Calculated properties

r2SCAN run on Sc₄MgSnC₂ [P6̄m2, #187] finished: volume per atom = 18.9 A^3/atom
r2SCAN+rVV10 run on LaAtCl₂ [P2₁/m, #11] finished: volume per atom = 30.2 A^3/atom
r2SCAN run on Mo₁₂P₇ [P6̄, #174] finished: volume per atom = 14.2 A^3/atom
r2SCAN+rVV10 run on Na₂PaPuTe₄ [P2/m, #10] finished: volume per atom = 32.3 A^3/atom
r2SCAN run on AgHgPuO₅ [C2/c, #15] finished: volume per atom = 16.7 A^3/atom
r2SCAN run on Rb₂ZnPd₂O₆ [C2/m, #12] finished: volume per atom = 14.5 A^3/atom
r2SCAN run on LaNi4As3 [P4/mmm] finished: volume per atom = 15.9 A^3/atom
r2SCAN run on TiRuRh₂ [P4/mmm, #123] finished: volume per atom = 13.9 A^3/atom
r2SCAN run on La₂Pt₅Ga₃ [Ibam, #72] finished: volume per atom = 19.6 A^3/atom
r2SCAN run on Sc₄Nb₂In₃C₃ [C2/c, #15] finished: volume per atom = 17.4 A^3/atom
r2SCAN+rVV10 run on Ba₂ZrOSe₃ [Immm, #71] finished: volume per atom = 26.6 A^3/atom
r2SCAN+rVV10 run on C18H13ClN2O [P-1] finished: volume per atom = 10.1 A^3/atom
r2SCAN+rVV10 run on TaVSe₃ [C2/m, #12] finished: volume per atom = 21.6 A^3/atom
r2SCAN run on Ca₄Cu₃Ga [Pmm2, #25] finished: volume per atom = 24.4 A^3/atom
r2SCAN run on SrCu₂SiSe₄ [I222, #23] finished: volume per atom = 23.6 A^3/atom
r2SCAN run on TlNpO4 [C2/c] finished: volume per atom = 17.0 A^3/atom
r2SCAN run on SrPt3Au2 [P6/mmm] finished: volume per atom = 19.6 A^3/atom
r2SCAN run on CaPa(PO₄)₂ [P1̄, #2] finished: volume per atom = 11.8 A^3/atom
r2SCAN run on HfRuP [Pnma] finished: volume per atom = 14.9 A^3/atom
r2SCAN+U run on Rb₂TlNpBr₆ [P2₁/c, #14] finished: volume per atom = 39.7 A^3/atom
r2SCAN run on Ta₆Mo [I4/mmm, #139] finished: volume per atom = 17.6 A^3/atom
r2SCAN run on La₂Ag₄Zn₃ [Fmmm, #69] finished: volume per atom = 20.5 A^3/atom
r2SCAN+rVV10 run on SeF [P1, #1] finished: volume per atom = 20.3 A^3/atom
r2SCAN run on CeFeGe3 [I4mm] finished: volume per atom = 18.6 A^3/atom